Calculated properties

| Formula | Case | Method | Result |
|---|---|---|---|
| isolated neutral Cl–Tc diatomic system | lowest-energy electronic solution found | scalar-relativistic r²SCAN | ε$_{HOMO}$(R = 0.25 Å) -4.84 eV; ε$_{HOMO}$(R = 0.3 Å) -5.06 eV; ε$_{HOMO}$(R = 0.35 Å) -5.21 eV; ε$_{HOMO}$(R = 0.4 Å) -5.24 eV; ε$_{HOMO}$(R = 0.45 Å) -5.04 eV; ε$_{HOMO}$(R = 0.5 Å) -4.70 eV |
| isolated neutral Al–Sb diatomic system | lowest-energy electronic solution found | scalar-relativistic r²SCAN | ε$_{HOMO}$(R = 2 Å) -5.38 eV; ε$_{HOMO}$(R = 2.2 Å) -5.15 eV; ε$_{HOMO}$(R = 2.4 Å) -4.87 eV |
| isolated neutral F–Nb diatomic system | lowest-energy electronic solution found | scalar-relativistic r²SCAN | ε$_{HOMO}$(R = 0.2 Å) -5.22 eV; ε$_{HOMO}$(R = 0.25 Å) -5.42 eV; ε$_{HOMO}$(R = 0.3 Å) -5.62 eV; ε$_{HOMO}$(R = 0.35 Å) -5.55 eV; ε$_{HOMO}$(R = 0.4 Å) -5.24 eV; ε$_{HOMO}$(R = 0.45 Å) -4.94 eV |
| isolated neutral K–Ca diatomic system | lowest-energy electronic solution found | scalar-relativistic r²SCAN | ε$_{HOMO}$(R = 1.1 Å) -3.19 eV; ε$_{HOMO}$(R = 1.2 Å) -2.09 eV; ε$_{HOMO}$(R = 1.3 Å) -2.42 eV; ε$_{HOMO}$(R = 1.4 Å) -2.27 eV; ε$_{HOMO}$(R = 1.5 Å) -2.17 eV; ε$_{HOMO}$(R = 1.6 Å) -2.08 eV |